Computed values

Crystal, Space group, Case, Functional, Remark, Result
lanthanum zirconate, Fd-3m, -, RPBE, doubtful, hole conductivity effective mass (directional harmonic mean) 0.819 m_0
InGaSTe, Pmn21, -1.5% uniaxial strain along [100], RPBE, -, hole conductivity effective mass (directional harmonic mean) 0.378 m_0
ordered Ge0.5Si2.5N4, Pm, "(010) biaxial strain, ε = +2.4%", GFN1-xTB (tight binding), -, hole conductivity effective mass (directional harmonic mean) 2.009 m_0; strain-induced change in total energy 15.51 meV per atom; mean in-plane stress (negative in compression) 8.688 GPa
scandium aluminate, I4/mcm, -, PBE, doubtful, hole conductivity effective mass (directional harmonic mean) 1.122 m_0
Ga3AlB2N6, Cm, -, rev-vdW-DF2, doubtful, hole conductivity effective mass (directional harmonic mean) 0.870 m_0
scandium tantalate, I-4m2, -, r2SCAN, -, hole conductivity effective mass (directional harmonic mean) 1.732 m_0
Ge3Sn3N8, R-3m, -1% biaxial strain in the (11-20) plane, PBEsol, -, hole conductivity effective mass (directional harmonic mean) 0.681 m_0; strain-induced change in total energy 3.512 meV per atom; mean in-plane stress (negative in compression) -4.644 GPa
hafnium orthosilicate, Fmmm, "(100) biaxial strain, ε = +1.2%", PBEsol, doubtful, hole conductivity effective mass (directional harmonic mean) 1.691 m_0
scandium orthophosphate, I-4, -, PBE, doubtful, hole conductivity effective mass (directional harmonic mean) 2.059 m_0
α-beryllium chloride, -, "(100) biaxial strain, ε = -2%", GLLB-SC, -, hole conductivity effective mass (directional harmonic mean) 3.185 m_0
WMo3S3Se5, P3m1, "+2.4% (0001) biaxial strain, out-of-plane dimension fixed", GFN1-xTB (tight binding), -, hole conductivity effective mass (directional harmonic mean) 1.226 m_0; strain-induced change in total energy 11.73 meV per atom; mean in-plane stress (negative in compression) 3.968 GPa
ordered Hf0.5Ti0.5S2, P3m1, -, r²SCAN+D3(BJ), -, hole conductivity effective mass (directional harmonic mean) 0.698 m_0; G_VRH 25.12 GPa; Hill Young's modulus EH 62.54 GPa; single-crystal elastic constant C11 153.2 GPa; single-crystal elastic constant C12 30.68 GPa